DFT results

Crystal & Symmetry & System & Functional & Remark & Vacuum work function [eV] \\
\hline
monoclinic In$_{2}$Cu$_{3}$Pd$_{4}$ & C2/m & (010) surface plane, 6.0 Å thick film & DFT-HSE06 & - & 4.57 \\
orthorhombic SnNb$_{5}$ & Cmmm & (100) surface plane, 6.9 Å thick film & EV93 & - & 4.09 \\
tetragonal NbCoGe$_{2}$ & P4/nmm & (101) surface plane, 13.5 Å thick film & DFT-PBEsol & - & 4.75 \\
CsCl-type TlLa & - & (110) surface plane, 13.9 Å thick film & DFT-HSE06 & - & 3.17 \\
Zr4MnRh3 & P4/mmm & (110) surface, 9.1 Å film & DFT-r2SCAN & - & 4.00 \\
ordered CaGa$_{1.5}$Al$_{0.5}$ & - & (010) film, ca. 9 Å thick, in the ordered crystal's own setting & DFT-HSE06 & doubtful: this k-mesh is coarse for a metal & 3.84 \\
RuNiGeSi & P21 & (100) surface, 13.9 Å film & DFT-PBEsol & - & 4.33 \\
lead disulfide & - & (010) film, approximately 10 Å thick, with Ge on the outermost Pb sites & DFT (LDA) & doubtful & 4.81 \\
Co2Al5 & R-3m & (11-20) surface, 4.1 Å film & DFT-PBEsol & - & 4.09 \\
tetragonal AgY$_{5}$ & P4/mmm & (110) surface plane, 5.0 Å thick film & DFT-PBEsol & - & 2.87 \\
tantalum diarsenide & - & (101) film, approximately 10 Å thick, with Si on the outermost As sites & N12 & - & 4.64 \\
MnAsSe$_{4}$ & - & sheet & DFT (LDA) & - & 5.63 \\
AuPdCa$_{2}$ & - & (010) film, ca. 9 Å thick, in the ordered crystal's own setting & DFT (LDA) & - & 2.84 \\
L12 uranium trialuminide & - & (111) surface plane, 9.7 Å thick film & MS-PBEl & not the ground state; doubtful & 3.51 \\
tetragonal Cu$_{4}$Au & I4/mmm & (110) surface plane, 7.7 Å thick film & MS0 & - & 4.80 \\
Cu2Sn3 & - & (0001) film, about 8 Å thick, with Ag for the outermost Cu & SG4 & - & 3.73 \\